DFT results

With HSE06, we obtain for N on O's site next to interstitial Cu in α-Al2O3 (R-3c) (charge +3, spin 3/2, about C1 symmetry, nucleus: O with 4 Al at 1.89 to 2.17 Å and 1 Cu at 1.93 Å, 2.75 Å from the atom with the most spin) (remark: the sign means little, as η is near 1) an eQV_zz/h at the ¹⁷O nucleus of -3.07 MHz and a ηQ of 0.97.